Computed values

Formula	System	Method	Energy of the slab's lowest unoccupied state relative to the vacuum level after reaction and removal of any gas-phase product [eV]
hydroxylated α-cristobalite SiO<sub>2</sub>(101) (single silanols, 4.9 OH/nm²)	reaction O-SiH(OH)2* + H2O → O-Si(OH)3* + H2 (co-reactant's ligand exchange; following O-H* + SiH(NMe2)3 → O-SiH(NMe2)2* + HNMe2 and then O-SiH(NMe2)2* + H2O → O-SiH(NMe2)(OH)* + HNMe2 and then O-SiH(NMe2)(OH)* + H2O → O-SiH(OH)2* + HNMe2; the grafted Si is bonded to one O of the surface), computational cell spanning 1.63 nm^2	HSE06-D3(BJ)//r2SCAN+rVV10	-1.30